DFT results

GGA-PBEsol gives O at the N position (O_N) in ditungsten nitride (W2N) in P6_3/mmc, no. 194 (substituted fraction x = 1/8) an energy of substitution of -0.43 eV.

HSE gives Sn at the Al position (Sn_Al) in hexagonal caesium tetrafluoroaluminate (substituted fraction x = 1/6) (remark: doubtful: two programs disagree under PBEsol) an energy of substitution of 6.75 eV.

r2SCAN+D3(BJ)+SOC gives In at the Cd position (In_Cd) in CdZn3S3Se in Pma2, no. 28 (substituted fraction x = 1/4) (remark: doubtful: it includes the strain energy of another functional's geometry) an energy of substitution of 1.54 eV.

GGA-PBEsol predicts that a Mn-on-Y substitution (17-fold site) in YSi3 in I4/mmm (site fraction 1/8) has an energy of substitution of 3.23 eV.

r2SCAN+SOC predicts that Ta at the Hf position (Ta_Hf) in CaHfIr in P4/nmm, no. 129 (substituted fraction x = 1/8) has an energy of substitution of 0.57 eV.

HSE gives N at the O position (N_O) in barium ferroniobate (Ba2FeNbO6) in Fm-3m, no. 225 (substituted fraction x = 1/24) (remark: not the ground state; doubtful: it includes the strain energy of another functional's geometry) an energy of substitution of 5.48 eV.

GGA-PBEsol predicts that Ga substituting for Zn in CsRb3Zn2Sn2 in Pm (1 in 8) has an energy of substitution of 0.16 eV.

r²SCAN predicts that Al at the Sn position (Al_Sn) (next to 2 S and 4 Se) in ZrSn3S4Se4 in Cm, no. 8 (substituted fraction x = 1/6) has an energy of substitution of -0.62 eV.